First-principles data

At the r2SCAN+rVV10 level, downeyite (SeO$_2$) shows a maximum phonon wavenumber of 945 cm⁻¹, a frequency of the uppermost LO branch as q → 0 of 945 cm⁻¹, a mean vibrational frequency of 367 cm⁻¹, a Debye temperature θ$_D$ from the average phonon frequency of 704 K, a maximum phonon gap of 130 cm⁻¹ and a vibrational energy at 0 K of 68.2 meV atom⁻¹.
According to HSE06 with spin–orbit coupling, holes in TlAlSe$_2$ in I4/mcm, tetragonal has a S at carrier concentration 1e+18 cm⁻³ and T = 300 K of 503 μV K⁻¹, a S at carrier concentration 1e+19 cm⁻³ and T = 300 K of 307 μV K⁻¹, a S at carrier concentration 1e+20 cm⁻³ and T = 300 K of 125 μV K⁻¹ and a S at carrier concentration 1e+21 cm⁻³ and T = 300 K of 23 μV K⁻¹.
According to r2SCAN+U, TbCrO3 in Pnma (remark: 4f levels left out) has an energy above hull (E$_{hull}$) of 0.0 meV atom⁻¹, a theoretical density of 7.81 g/cc and a net non-4f magnetic moment of 0.00 μB per formula unit.
According to r2SCAN, TiRhSn in Cm, monoclinic has a c$_V$(298 K) of 0.260 J/(g K).
According to r2SCAN+rVV10, Sn3Se4 in R-3m (at 300 K) (remark: metallic, and in good metals electrons carry most of the heat; the lattice part leaves out scattering by electrons, so may be too high) has a lattice heat conductivity of 1.8 W/(m·K), an isotope-pure lattice thermal conductivity (LTC) of 1.8 W/(m·K), a lattice thermal conductivity at a crystallite size of 100 nm of 1.4 W/(m·K), a lattice thermal diffusivity of 1.1 mm²/s, a C$_V$ per unit volume of 1.53 MJ/(m³ K) and an anharmonic linewidth/frequency (heat-capacity-weighted, %) of 2.3.
At the HSE06 level, holes in Pr$_2$O$_2$Se in P$\bar{3}$m1, trigonal shows a S at carrier concentration 1e+18 cm⁻³ and T = 600 K of 661 μV K⁻¹, a S at carrier concentration 1e+19 cm⁻³ and T = 600 K of 463 μV K⁻¹, a S at carrier concentration 1e+20 cm⁻³ and T = 600 K of 268 μV K⁻¹ and a S at carrier concentration 1e+21 cm⁻³ and T = 600 K of 92 μV K⁻¹.
According to r2SCAN, BeSnN2 in I-42d has an electron polaron coupling constant α of 0.454, an electron-polaron binding energy E$_b$ of 40 meV, an electron polaron effective mass of 0.23 mₑ, a hole–LO-phonon Fröhlich coupling α$_h$ of 0.929, a stabilisation energy of the hole polaron of 82 meV and an effective longitudinal optical phonon frequency of 87 meV.
At the r2SCAN level, BaSrCaMgSi$_2$O$_8$ in P3m1, trigonal (remark: has imaginary modes; without LO-TO splitting) shows a top zone-centre optical mode of 1031 cm⁻¹.